[transition-state theory on RPBE//r²SCAN+rVV10] AlSb(110) clean surface, reaction Sb(CH3)3(g) → Sb(CH3)2* + CH3* (dissociative adsorption; Sb(CH3)2 goes to the Sb atom and CH3 to the Al atom) at two bonded surface atoms (bare Al and bare Sb), 1.61 nm² cell (remark: r2SCAN+rVV10 missed its lab check on barriers; a higher saddle may lie on the way): log10 of the rate of crossing the barrier in s⁻¹ (from the gas at 1 Torr, per free site, 400 °C) = -8.6, log10 of the rate of crossing the barrier in s⁻¹ (from the gas at 1 Torr, per free site, 550 °C) = -6.7, log10 of the rate of crossing the barrier in s⁻¹ (from the gas at 1 Torr, per free site, 700 °C) = -5.4, log10 of the rate constant of crossing the barrier in s⁻¹ (from the adsorbed state, 400 °C) = 2.1, log10 of the rate constant of crossing the barrier in s⁻¹ (from the adsorbed state, 550 °C) = 4.3, log10 of the rate constant of crossing the barrier in s⁻¹ (from the adsorbed state, 700 °C) = 5.7
[r²SCAN] gallium phosphide (GaP), Cd–vacancy complex (Cd_Ga–V_P), charge +2: Bader charge of P (mean over 3 atoms 3.0 Å from the defect's centre) = -0.79 e, Bader charge of Ga (mean over 3 atoms 3.5 Å from the defect's centre) = 0.73 e, Bader charge of P (mean over 3 atoms 4.1 Å from the defect's centre) = -0.78 e, Bader charge of Ga (mean over 3 atoms 4.8 Å from the defect's centre) = 0.80 e, Bader charge of P (mean over 3 atoms 5.0 Å from the defect's centre) = -0.79 e
[LAK with a full core hole on r²SCAN geometries] a-InGaZnO₄ cooled at a rate of 270 × 10¹² K/s, O atom (neighbours Ga at 1.81 Å (which has 4 O), In at 2.09 Å (6 O), In at 2.14 Å (6 O)), defect-free, quenched sample 6, 1 eV broadening, energy scale calibrated to ZnO's measured peak (remark: such values missed their lab check; a learned potential made the glass): onset of the O K-edge absorption (where the cross-section reaches 0.25 Mb) = 532.24 eV, centroid of the O K-edge absorption (over 528 to 548 eV) = 538.43 eV, peak energy of the O K-edge absorption (1st of 3 peaks) = 534.5 eV, peak energy of the O K-edge absorption (2nd of 3 peaks) = 536.9 eV, peak energy of the O K-edge absorption (3rd of 3 peaks) = 539.4 eV
[B3LYP-D4/C-PCM] Si-Cl scission by HF₂⁻ (aq., Si(SiH₃)₃-Cl cluster for post-halogen-etch Si), 6 further explicit waters, etchant at 1 mol/L, associative path (remark: this method missed its lab check; rough, as its top isn't a saddle): Gibbs energy rise at 25 °C (between the two points that set ωB97M-V's barrier) = 45.3 kJ/mol
[HISS] H_i in a-In-Hf-Zn-O (In:Hf:Zn = 3:1:2), 145-atom sample no. 6, Fermi level at the conduction band minimum, against ½H2 (remark: a learned potential made the glass; the activation energy is too high, to judge by measurements on In-Ga-Zn oxides; corrected for the glass's own relaxation): lowest formation energy plus long-range migration barrier (charge +1) = 0.79 eV
[r²SCAN+rVV10] unsupported (001) nanosheet comprising 6 cationic layers of orthorhombic Pca21-Hf₀.₅Zr₀.₅O₂, polar axis c, Hf and Zr in alternate planes, 1×2 cell, with 2 × (OH⁻ added on the positive face and H⁺ added on the negative face), doped with 1 Zn for Hf and 1 O vacancy per 53 Å² cell, dopants in the outermost cation layer at the polarization's positive face (remark: not checked against measurements; the doped film is only metastable; sensitive to the arrangement of H): change on doping in the vacuum-level step (polarization's positive face minus polarization's negative face) = 0.05 eV
[r²SCAN+rVV10] hydroxylated (101) face of α-cristobalite SiO₂ with 4.9 OH nm⁻² present as single silanols, band of the bend of OH bonded to Si (the higher in wavenumber of 2 such; one mode per cell) at the reacting site after the step O-H* + Hf(OMe)4 → O-Hf(OMe)3* + MeOH, 1.6 nm² cell (remark: such values missed their lab check in r2SCAN+rVV10; the product may have lower forms): harmonic wavenumber = 1077 cm-1, harmonic wavenumber with D in place of H = 801 cm-1
[ωB97M-V//ωB97X-D3(BJ)] the gas-phase dissociation MnCp(CO)(CNMe)⁻ → MnCp(CO) + CNMe⁻ (as loosely held pieces), CNMe: methyl isocyanide (remark: not checked against measurements; spin-contaminated): dissociation energy at 0 K = 2.10 eV
[r²SCAN] cadmium telluride (CdTe) (space group F-43m), in uniaxial strain normal to (111), lateral lattice held: distance between the Cd-Te neighbours that the load stretches most (at 0% tensile strain) = 2.838 Å, distance between the Cd-Te neighbours that the load stretches most (at 1.2% tensile strain) = 2.854 Å, distance between the Cd-Te neighbours that the load stretches most (at 3% tensile strain) = 2.883 Å, distance between the Cd-Te neighbours that the load stretches most (at 6% tensile strain) = 2.939 Å, distance between the Cd-Te neighbours that the load stretches most (at 9% tensile strain) = 3.009 Å, distance between the Cd-Te neighbours that the load stretches most (at 12% tensile strain) = 3.110 Å
[r²SCAN] AlAs (F-43m) with Ge on 3.12% of the As sites (6.8×10²⁰ cm⁻³), periodic array of neutral dopants, at the undoped r2SCAN lattice (remark: the same calculation in HSE06 missed its lab check): change from spin-orbit coupling in the optical effective mass (undoped host with as many holes in rigid bands) = 25 %
[LDA on r²SCAN+rVV10 geometries] unsupported (111) nanosheet comprising 6 cationic layers of orthorhombic Pca21-HfO₂, polar axis c, with 1 × (OH⁻ added on the positive face and H⁺ added on the negative face), doped with 1 Si for Hf per 45 Å² cell, dopants in the outermost cation layer at the polarization's negative face (remark: not checked against measurements; includes a lasting rearrangement of the host; sensitive to the arrangement of H): change on doping in the vacuum-level step (polarization's positive face minus polarization's negative face) = -0.88 eV
[RPBE//rev-vdW-DF2] the reaction Ti(N(CH3)2)4* → Ti(N(CH3)2)3* + N(CH3)2* on Si-terminated C54-TiSi2(111) precovered with 7.7 CH3 per nm², 1.82 nm² cell (remark: the barrier may be too high, as the path starts above the reactants' lowest state; the surface itself rearranges; the layer rearranges into a higher form than its reference, and a lower one may exist): energy of the transition state relative to the gas-phase reactant = 4.13 eV